HLE16 predicts that ScIn2GaN4 (space group C2/m) has a calculated band gap of 1.20 eV.
HSE06 gives TiAlBr2Cl4 (space group P-1) a calculated band gap of 2.25 eV.